rhombohedral pyrochlore La₃Zn₂Sb₃O₁₄; HSE; theoretical band-gap energy 4.00 eV